DFT results

We ran a collision-limit estimate on r²SCAN-D4//PBE0-D3(BJ) on the gas-phase reaction SeClBr → SeCl + Br (remark: not checked against measurements) and found that its common logarithm of an upper bound on the high-pressure-limit rate constant in s⁻¹ at 200 °C is -7.2, its common logarithm of an upper bound on the high-pressure-limit rate constant in s⁻¹ at 300 °C is -3.3 and its common logarithm of an upper bound on the high-pressure-limit rate constant in s⁻¹ at 400 °C is -0.5.
When gaseous [V(NH2)4]2 is calculated with ωB97M-V//PBE0-D3(BJ) (remark: spin-contaminated; a ground state's spin is unsure), the energy of the triplet relative to the singlet is 0.4 kJ mol⁻¹.
We ran ωB97M-V//r²SCAN+rVV10 on acetylacetone (enol) adsorbed on bare Si(100), with buckled dimers (p(2×2)) (coverage 0.85 per nm², reacted: split into C5H7O (on Si) and OH (on Si), 1 C-O bond opened) (remark: the same calculation in r2SCAN+rVV10 missed its lab check; other products may be lower) and found that its E_ads for reactive adsorption from the gas phase (negative if exothermic) is -3.72 eV.
We ran rev-vdW-DF2 on an overlayer of CN on Si-terminated MnP-type RhSi(011) (axes b < a < c) (slab cell with a surface area of 1.58 nm²) (remark: the surface itself rearranges) and found that its WF at 7.6 per nm² is 7.50 eV, its layer-averaged Bader charge of the adsorbates at a surface density of 7.6 nm⁻² is -0.80 e, its WF at 10.7 per nm² is 8.78 eV and its layer-averaged Bader charge of the adsorbates at a surface density of 10.7 nm⁻² is -0.68 e.
We ran r²SCAN+rVV10//rev-vdW-DF2 on the splitting of surface-bound OH into adsorbed hydrogen and oxygen atoms on Co(0001) (remark: not checked against measurements) and found that its energy of reaction with all species adsorbed separately is -0.12 eV.
We ran HSE06 on r²SCAN geometries on an O atom (bonded to 2 In and 2 Zn at 1.91 to 2.28 Å) in amorphous InGaZnO4 (defect-free, quenched sample 6) (remark: such values missed their lab check; a learned potential made the glass) and found that its C_Q (e²qQ/h) of ¹⁷O is -2.89 MHz.
When the reaction Ta-O + H2 → Ta-H + H-O of one molecule with one Ta-O bond in glassy Ta2O5 (one representative bond, d(Ta–O) = 2.05 Å, forming ∠Ta–O–Ta = 108° and 124°, attacked Ta bound to 6 O, leaving O to 3 Ta) is calculated with r²SCAN+rVV10 (remark: not checked against measurements; a learned potential made the glass; the search is unsure in glasses with a metal), the encounter complex energy relative to the infinitely separated molecule and glass is 0.53 eV.
We ran rev-vdW-DF2 on Ni(CO)* → Ni* + CO* on the Al/Ni-terminated (110) surface of NiAl (remark: this method puts whole depositions too far uphill) and found that its energy of reaction with all species adsorbed separately is 0.45 eV.
When a freestanding (110)-oriented nonpolar Pbcn Hf0.5Zr0.5O2 thin film with a thickness of 6 cation layers (clean slab, Hf and Zr on alternating planes, indexed to a 5.0 × 5.7 × 5.2 Å bulk cell) is calculated with LDA on r²SCAN+rVV10 geometries (remark: not checked against measurements), the γ_surf (mean of both faces) is 1.57 J m-2, the energy difference E − Em (m: bulk monoclinic P21/c phase) is 514.5 meV per cation, the parent bulk phase energy with the monoclinic (P21/c) bulk set to zero is 194.3 meV per cation and the magnitude of the vacuum potential step across the slab is 0.01 eV.
We ran PBEsol ΔSCF on r²SCAN+rVV10 geometries on a surface Zr atom (bonded to 6 O, and to O of the adsorbate; 1.0 Å below the adsorbate-free surface's top heavy atom; one of 2 alike) beside intact adsorbed acetylacetone (enol) on pristine monoclinic ZrO2(-111) (adsorbate coverage of 0.75 per nm²) (remark: its lab check passed, but had no case like this; at best metastable, as a reacted form is lower; less sure for a transition metal in a compound) and found that its XPS chemical shift of Zr 3d5/2 from the substrate component is 0.03 eV.
We ran transition-state theory with Eckart tunneling on ωB97M-V//ωB97X-D3(BJ) on the gas-phase ligand exchange Ru(C2H5)Cp(CO)2 + Si2H6 → RuHCp(CO)2 + CH3CH2SiH2SiH3 (remark: not checked against measurements; part of the path wasn't followed, so the barrier may be higher) and found that its log10(k∞/k_coll) at 100 °C is -30.4, its log10(k∞/k_coll) at 200 °C is -25.2, its log10(k∞/k_coll) at 300 °C is -21.8 and its log10(k∞/k_coll) at 400 °C is -19.3.
When the aqueous cleavage of the Si-O bond of Si(OH)3-OCH3 (a cluster model of deposited SiO2) by HF with H3O⁺ (3 further explicit waters, etchant at 1 mol/L, its parts already together, associative path) is calculated with PBE0-D3(BJ)/SMD//B3LYP-D4 (remark: this method missed its lab check), the effective activation Gibbs energy at 25 °C (maximum rise above the lowest preceding minimum, reactants included) is 59.2 kJ mol⁻¹ and the log10 of the reaction rate per bond in 1/s from the Eyring equation at 25 °C with the preassociated etchant complex at 1 M is 2.4.
When the reaction Ga* + 3 F* + 3 SiBr4(g) → Ga vacancy + GaBr3(g) + 3 SiFBr3(g) at a top Ga atom (originally bonded to 3 F and 2 O) on fluorinated β-Ga2O3(010), with 11.6 F per nm² (1.37 nm² cell) is calculated with HSE06-D3(BJ)//r²SCAN+rVV10 (remark: r2SCAN+rVV10 missed its lab check on which materials etch; the surface is metastable, as it has a lower form), the total reaction energy per atom removed is 1.32 eV.
We ran B3LYP-D4/C-PCM on the first transition state in the aqueous cleavage of the Ge-Sn bond of GeF3-SnH3 (a cluster model of GeSn) by water (3 further explicit waters, in pure water, associative path; at this point: 2 Ge-O bonds form) and found that its Ge–Sn distance to the leaving group is 2.644 angstrom and its magnitude of the imaginary wavenumber is 58 1/cm.
When the gas-phase dissociative ionization e⁻ + PH2(OSiMe3) → PH(OSiMe3) + H⁺ + 2 e⁻ is calculated with PBE0-D3(BJ)//ωB97X-D3(BJ) (remark: not checked against measurements), the thermochemical reaction threshold ΔE(0 K) is 16.74 eV.
We ran transition-state theory on optB88-vdW//r²SCAN+rVV10 on the reaction TiCl4 → TiCl3* + Cl* at a full inhibitor layer of aniline (bound by aniline → C6H6N* + ½ H2; 1.9 per nm²) on clean Ru(0001) (10 Pa gas pressure, 1.57 nm² cell) (remark: not checked against measurements; with estimated vibrations) and found that its Arrhenius activation energy for reaction from the adsorbed state (250 °C) is 0.10 eV, its log10 of the first-order rate constant for reaction of the adsorbed species, in s⁻¹, at 250 °C is 12.1, its common logarithm of the rate coefficient for the reverse process (per second) at 250 °C is 11.0 and its lg(rf / s⁻¹) per site, reverse reaction excluded, T = 250 °C is 4.2.